Calculated properties

We ran PBEsol on rescaled r2SCAN geometries on the H-S pair (interstitial H and S on Ru's site) in Ru [P63/mmc] (96-site supercell, 4.29 Å apart, sharing 1 host neighbour, H beside 6 Ru) (remark: not checked against measurements) and found that its binding energy (positive for attraction) is -0.003 eV.

We ran PBEsol on rescaled r2SCAN geometries on the B-C pair (interstitial B and interstitial C) in Mo (molybdenum) [No. 229] (pair at 1.58 Å in a cell of 108 lattice sites, no bridging host atoms, 4 Mo in the first shell of B, 4 in that of C) (remark: not checked against measurements; the interaction reaches far, so further shells and periodic images may matter) and found that its binding energy (positive for attraction) is -0.990 eV.